Calculated properties

polar orthorhombic (Pca21) Hf0.5Zr0.5O2 with Sc on 6.25% of the cation sites and Ta on 6.25% of the cation sites, mechanically free, single Hf14Zr14Sc2Ta2O64 SQS, monodomain, long axis as 1, polarization as 3, sign of P taken from the fluorite reference
functional: DFT (LDA)
remark: not checked against measurements
elastic constant C44: 90 GPa
elastic constant C55: 96 GPa
elastic constant C66: 136 GPa

N_O in amorphous In-Ga-Zn-O (In:Ga:Zn = 1:1:2), O site, original bond lengths 1.90 Å (Ga), 2.08 Å (Zn), 2.09 Å (In), 2.25 Å (Zn)
functional: DFT-r2SCAN
remark: a learned potential made the glass; not checked against measurements, and a related check on crystals missed; one site in one model
transition level above valence band (+1/-1): 0.04 eV

the gas-phase reaction ZnClI → ZnCl + I
functional: a collision-limit estimate on r2SCAN-D4//PBE0-D3(BJ)
remark: not checked against measurements
log10 of an upper bound on the high-pressure rate constant in s⁻¹ (200 °C): -17.7
log10 of an upper bound on the high-pressure rate constant in s⁻¹ (300 °C): -11.8
log10 of an upper bound on the high-pressure rate constant in s⁻¹ (400 °C): -7.6

CC(O)CC(CF2)O adsorbed on the Al-terminated θ-CuAl2(001) surface
functional: optB88-vdW//rev-vdW-DF2
remark: the same calculation in rev-vdW-DF2 missed its lab check; the surface itself rearranges
formation energy (against CH4(g), H2O(g), HF(g) and H2(g)): 6.99 eV

oxygen interstitial close to the amorphous Al2O3/amorphous InGaZnO4 interface, 5.3 Å into the amorphous InGaZnO4 from interface 2, bonded to 1 Ga + 1 O + 1 Zn at charge +2, bonded to 1 Ga + 2 In at charge -2
functional: HISS
remark: one site in one model; not converged with the cell's size; its depth differs with its charge; the same calculation in HSE06 missed its lab check
effective correlation energy U (charge -1): -0.81 eV

monoclinic InGaZnO4 (P2/m, #10), gold substituting for gallium (Au_Ga), Ga and Zn ordered in rows, charge +1, spin 1/2, about Cs symmetry, nucleus: In with 6 O at 2.13 to 2.23 Å, 4.85 Å from the atom with the most spin, mean of 2 alike
functional: DD-PBE0 on HSE06 geometries
remark: the isotropic part lacks core polarization
isotropic ¹¹⁵In hyperfine coupling a: -4.47 MHz
axial ¹¹⁵In hyperfine coupling b (A∥ = a + 2b): 0.28 MHz

amorphous SiO2 with 4.1 OH per nm², tetrakis(tert-butoxo)hafnium adsorbed on a full inhibitor layer of acetic acid (bound by AcOH + OH* → C2H3O2* + H2O; 3.4 per nm²), less one molecule per cell,, 1.45 nm² cell
functional: HSE06-D3(BJ)//r2SCAN+rVV10
remark: not checked against measurements; one patch of a glass that a learned potential made; the slab has a lower form
molecular adsorption energy (negative if bound): -1.09 eV

bond scission in a free Ta(GeH3)Cl4 molecule to form TaCl4 and GeH3
functional: r2SCAN-D4//ωB97X-D3(BJ)
remark: not checked against measurements
bond dissociation energy at 0 K: 1.79 eV

orthorhombic HfO2 (Pca21, #29), nitrogen substituting for oxygen (N_O), charge +2, spin 1/2, on the O site with 3 Hf at a mean 2.10 Å, about C1 symmetry, nucleus: Hf with 6 O at 1.99 to 2.28 Å and 1 N at 2.10 Å, 2.1 Å from the atom with the most spin
functional: r2SCAN on HSE06 geometries
remark: the electron may be partly the host's own; the isotropic part lacks core polarization
isotropic ¹⁷⁷Hf hyperfine coupling a: -17.5 MHz
axial ¹⁷⁷Hf hyperfine coupling b (A∥ = a + 2b): 2.13 MHz

clean GaAs(001)-β2(2×4), reaction GaCl3(g) → GaCl2* + Cl* (dissociative adsorption) at the two atoms of one dimer (bare As and bare As), the dimer is a top one, 2.55 nm² cell
functional: r2SCAN+rVV10
remark: this method missed its lab check on barriers
activation barrier (from the adsorbed state): 2.67 eV
transition-state energy (relative to the separated reactants): 1.01 eV
reverse barrier: 1.83 eV

non-polar orthorhombic (Pbcn) HfO2 with Fe on 12.5% of the cation sites and compensating vacancies on 3.12% of the O sites, stress-free, one quasi-random Hf28Fe4O62 cell
functional: DFT-r2SCAN
remark: not checked against measurements
energy relative to the polar Pca21 phase: 17.0 meV per formula unit

decomposition step of surface-bound cyclic C(CH2CH3)CH2CH2CH2CH to cyclic C(CH2CH3)CH2CH2CHCH plus adsorbed H on Ru(10-11)
functional: rev-vdW-DF2
remark: this method missed its lab check
activation barrier from the adsorbed reactant: 0.22 eV
energy of the transition state relative to the gas-phase reactant: -1.50 eV